Calculated properties

crystal; space group; system; theory; remark; result
MoNi4; I4/m; -1.5% uniaxial strain along [110]; DFT (PBEsol); -; "DOS near EF (about ±0.2 eV) 1.033 states/eV per atom; strain energy 1.987 meV atom⁻¹; uniaxial tensile stress (negative in compression) -3.505 GPa"
InGa3B3As7; R3m; -; PET-MAD-S 1.6 (machine-learned potential); -; "Hill-averaged shear modulus GH 52.23 GPa; E_VRH 129.1 GPa; second-order elastic constant C11 145.7 GPa; second-order elastic constant C12 40.69 GPa; second-order elastic constant C13 41.55 GPa; second-order elastic constant C33 201.9 GPa"
Mn23C6; Fm-3m; at 3 GPa; DFT (PBEsol); doubtful; "DOS near EF (about ±0.4 eV) 1.119 states/eV per atom; spin polarization near EF 6.23 %; largest local spin magnetic moment μ_spin 1.690 μB"
Ca6HfS8; Fm-3m; -1.5% uniaxial strain along [111]; HSE06 hybrid DFT; -; "lattice parameter a 11.29 angstrom; mass per unit volume 3.123 g cm⁻³; average distance from each atom to its closest neighbor 2.702 angstrom; minimum distance from S to its nearest neighbors 2.568 angstrom; maximum first-shell bond length around sulfur 2.840 angstrom; mean transverse normal strain 0.388 %"